[LAK on r²SCAN geometries] amorphous In-Ga-Zn oxide (In:Ga:Zn = 1:1:4), O atom (bonded to 1 In, 1 Ga and 1 Zn; to 2 Ga and 1 Zn without the defect; 2.05 Å from the defect) at an O vacancy holding one H (charge +1; as H on metal; the missing O was bonded to 1 In, 1 Ga and 1 Zn; nearest metals In at 1.8 Å, Zn at 2.5 Å, Ga at 2.6 Å, In at 3.2 Å and Zn at 3.4 Å) (remark: such values missed their lab check; a learned potential made the glass): quadrupole coupling C_Q of ¹⁷O = -3.20 MHz
[HSE06 on r²SCAN geometries] a-InZnO (In:Zn = 1:1), O atom (neighbours In at 1.97 Å (which has 5 O), In at 2.08 Å (6 O), In at 2.12 Å (6 O); 3.8 Å from the defect) at an O vacancy (charge +2; the missing O was bonded to 3 In and 1 Zn; nearest metals In at 2.1 Å, Zn at 2.5 Å, In at 2.6 Å, In at 2.6 Å and In at 3.5 Å) (remark: such values missed their lab check; a learned potential made the glass; includes a lasting rearrangement of the glass): quadrupole coupling C_Q of ¹⁷O = 6.73 MHz, field-gradient asymmetry η = 0.43
[HSE06 on r²SCAN geometries] amorphous InGaZnO4 of low density (5.24 g/cm³), O atom (bonded to 1 In, 1 Ga and 1 Zn; 3.11 Å from the defect) at an O vacancy holding one H (charge -1; as H on metal; the missing O was bonded to 2 Ga and 1 Zn; nearest metals Ga at 1.8 Å, Ga at 1.9 Å, Zn at 2.4 Å, Zn at 3.1 Å and Zn at 3.3 Å) (remark: such values missed their lab check; a learned potential made the glass; metals trap two of the electrons, and in HSE06 such forms are almost never as stable as charge +1): quadrupole coupling C_Q of ¹⁷O = 5.36 MHz
[r2SCAN] a-InZnO (In:Zn = 1:5), O atom (bonded to 4 Zn; to 1 In and 3 Zn without the defect; 1.86 Å from the defect) at an O vacancy holding one H (charge +1; as H on metal; the missing O was bonded to 1 In and 4 Zn; nearest metals Zn at 1.8 Å, Zn at 2.2 Å, In at 2.2 Å, Zn at 2.6 Å and Zn at 2.7 Å) (remark: such values missed their lab check; a learned potential made the glass): quadrupole coupling C_Q of ¹⁷O = -2.79 MHz, field-gradient asymmetry η = 0.12
[LAK on r²SCAN geometries] amorphous In-Ga-Zn oxide (In:Ga:Zn = 2:3:1), O atom (bonded to 1 In and 2 Ga; 2.84 Å from the defect) at an O vacancy holding one H (charge +1; as H on metal; the missing O was bonded to 2 In, 1 Ga and 1 Zn; nearest metals Ga at 1.8 Å, In at 2.1 Å, Zn at 2.5 Å, In at 2.5 Å and In at 3.6 Å) (remark: such values missed their lab check; a learned potential made the glass): quadrupole coupling C_Q of ¹⁷O = 4.55 MHz
[HSE06 on r²SCAN geometries] a-InGaZnO (In:Ga:Zn = 10:1:1), O atom (bonded to 4 In; 2.56 Å from the defect) at an O vacancy (charge +2; the missing O was bonded to 4 In; nearest metals In at 2.2 Å, In at 2.5 Å, In at 2.6 Å, In at 2.6 Å and In at 3.7 Å) (remark: such values missed their lab check; a learned potential made the glass): quadrupole coupling C_Q of ¹⁷O = -2.81 MHz
[r2SCAN] a-InGaZnO (In:Ga:Zn = 3:1:2), O atom (of a hydroxyl; neighbours Ga at 1.94 Å (which has 4 O), Zn at 2.25 Å (4 O), In at 2.27 Å (5 O); H at 0.974 Å; 0.97 Å from the defect) at interstitial H (charge -1; as a hydroxyl; nearest metals Ga at 2.5 Å, In at 2.8 Å, Zn at 2.8 Å, Zn at 3.2 Å and Ga at 3.3 Å) (remark: such values missed their lab check; a learned potential made the glass; it may ionize in a larger cell; metals trap two of the electrons, and in HSE06 such forms are almost never as stable as charge +1): quadrupole coupling C_Q of ¹⁷O = -6.05 MHz, field-gradient asymmetry η = 0.50
[HSE06 on r²SCAN geometries] a-InZnO (In:Zn = 1:3), O atom (bonded to 2 In and 2 Zn; 3.90 Å from the defect) at an O vacancy holding two H (charge 0; as two H on metals; the missing O was bonded to 1 In and 3 Zn; nearest metals Zn at 2.1 Å, Zn at 2.1 Å, Zn at 2.3 Å, In at 2.3 Å and Zn at 3.2 Å) (remark: such values missed their lab check; a learned potential made the glass): quadrupole coupling C_Q of ¹⁷O = -2.45 MHz
[LAK on r²SCAN geometries] a-InGaZnO (In:Ga:Zn = 4:2:3), O atom (bonded to 4 In at 2.19 to 2.28 Å), no defects, quench #4 (remark: such values missed their lab check; a learned potential made the glass): quadrupole coupling C_Q of ¹⁷O = -2.29 MHz
[HSE06 on r²SCAN geometries] a-InGaZnO (In:Ga:Zn = 1:3:2), O atom (bonded to 1 In and 2 Ga; 2.56 Å from the defect) at interstitial H (charge -1; as H on metal; nearest metals In at 1.8 Å, Zn at 2.2 Å, Zn at 2.9 Å, Zn at 2.9 Å and Ga at 3.1 Å) (remark: such values missed their lab check; a learned potential made the glass; usually not the lowest form at this charge; includes a lasting rearrangement of the glass): quadrupole coupling C_Q of ¹⁷O = 4.80 MHz
[LAK on r²SCAN geometries] amorphous In-Ga-Zn oxide (In:Ga:Zn = 3:1:1), O atom (bonded to 1 In, 1 Ga and 1 Zn at 1.83 to 2.25 Å), defect-free, quenched sample 3 (remark: such values missed their lab check; a learned potential made the glass): quadrupole coupling C_Q of ¹⁷O = 3.32 MHz
[LAK on r²SCAN geometries] a-InGaZnO (In:Ga:Zn = 1:3:6), O atom (bonded to 2 In and 2 Zn at 1.93 to 2.26 Å), no defects, quench #3 (remark: such values missed their lab check; a learned potential made the glass): quadrupole coupling C_Q of ¹⁷O = -2.52 MHz
[HSE06 on r²SCAN geometries] a-InZnO (In:Zn = 2:1), O atom (bonded to 3 In and 1 Zn; 2.74 Å from the defect) at an O vacancy holding one H (charge -1; as H on metal; the missing O was bonded to 3 In; nearest metals In at 2.0 Å, In at 2.0 Å, In at 2.2 Å, In at 3.3 Å and In at 3.8 Å) (remark: such values missed their lab check; a learned potential made the glass; the structure isn't a minimum in HSE06; it may ionize in a larger cell; metals trap two of the electrons, and in HSE06 such forms are almost never as stable as charge +1; includes a lasting rearrangement of the glass): quadrupole coupling C_Q of ¹⁷O = 2.94 MHz
[HSE06 on r²SCAN geometries] a-InGaZnO (In:Ga:Zn = 1:2:1), O atom (bonded to 1 In, 1 Ga and 1 Zn; 2.76 Å from the defect) at an O vacancy holding two H (charge +2; as one H on metal and a hydroxyl; the missing O was bonded to 2 In, 1 Ga and 1 Zn; nearest metals Zn at 2.0 Å, Ga at 2.1 Å, In at 2.5 Å, In at 2.9 Å and Ga at 3.2 Å) (remark: such values missed their lab check; a learned potential made the glass): quadrupole coupling C_Q of ¹⁷O = 4.53 MHz
[HSE06 on r²SCAN geometries] amorphous In2O3, O atom (bonded to 3 In; 3.14 Å from the defect) at interstitial H (charge -1; as a hydroxyl; nearest metals In at 2.7 Å, In at 2.9 Å, In at 2.9 Å, In at 3.0 Å and In at 3.2 Å) (remark: such values missed their lab check; a learned potential made the glass; the structure isn't a minimum in HSE06; it may ionize in a larger cell; metals trap two of the electrons, and in HSE06 such forms are almost never as stable as charge +1; includes a lasting rearrangement of the glass): quadrupole coupling C_Q of ¹⁷O = 4.40 MHz
[HSE06 on r²SCAN geometries] a-GaZnO (Ga:Zn = 5:1), O atom (bonded to 2 Ga and 1 Zn; 3.67 Å from the defect) at an O vacancy holding one H (charge -1; as H on metal; the missing O was bonded to 3 Ga; nearest metals Ga at 1.3 Å, Ga at 2.0 Å, Ga at 2.4 Å, Ga at 3.0 Å and Ga at 3.5 Å) (remark: such values missed their lab check; a learned potential made the glass; metals trap two of the electrons, and in HSE06 such forms are almost never as stable as charge +1): quadrupole coupling C_Q of ¹⁷O = 5.23 MHz